| formula | symmetry | functional | result |
|---|---|---|---|
| Ag1 Cl6 Ir1 | C2 | r2SCAN+rVV10 shifted to the HSE06 gap | n∞ 3.80; ε∞ 14.4; real part of the complex refractive index at 589 nm 1.92; static electronic birefringence 1.091; optical anisotropy Δn (589 nm) 0.542; E_onset (direct absorption, α = 1/μm) 0.93 eV |
| Sc3RuZn8 | P3m1 | DFT (r2SCAN) | ħω_p (intraband, unscreened) 2.30 eV; lowest unscreened intraband plasma energy over electric-field directions 1.87 eV; lowest plasmon energy ħω_pl 13.88 eV; αs (opaque sample) 43 %; visible transmittance T_vis at a film thickness of 10 nm 25 %; spectral width of the indefinite-permittivity range 0.00 eV |